Computed values

InBP₂, (112̄0)-oriented slab, approximately 7 Å thick, indexed in the ordered unit cell, with As on the outermost P sites; DFT (PBEsol); electron affinity: 4.40 eV
WS2, neutral S vacancy in a sheet, 36-atom cell; DFT (PBEsol); electron affinity: 4.37 eV